First-principles data

Crystal  System  Method  Remark  ECN of Pr  Mean Pr bond length [Å]  ECN of Hf  Mean Hf bond length [Å]  ECN of Zr  Mean Zr bond length [Å]
polar Pca2₁ Hf$_{0.5}$Zr$_{0.5}$O$_{2}$ containing Pr on 18.8% of cation sites together with compensating O-site vacancies on 4.69% of O sites  zero external stress, random alloy modelled by one Hf$_{13}$Zr$_{13}$Pr$_{6}$O$_{61}$ SQS  r2SCAN+rVV10  the polar phase is strongly distorted  7.3  2.401  6.5  2.129  6.4  2.141